First-principles data

Crystal	Space group	Theory	Result
Y2Zr2Se3S3	Pm	DFT (PBEsol)	Hill shear modulus 30.05 GPa; VRH Young's modulus 71.08 GPa; Hill-averaged Poisson ratio 0.182; longitudinal sound velocity vl (polycrystalline) 4.059 km/s; polycrystalline transverse sound velocity 2.530 km/s; elastic Debye temperature θD 285.7 K
Hf2Co3Si4	P-3m1	PET-OMat-S (machine-learned potential)	Hill shear modulus 40.22 GPa; VRH Young's modulus 110.1 GPa; elastic modulus C11 192.7 GPa; elastic modulus C12 97.09 GPa; elastic modulus C13 125.2 GPa; elastic modulus C33 179.0 GPa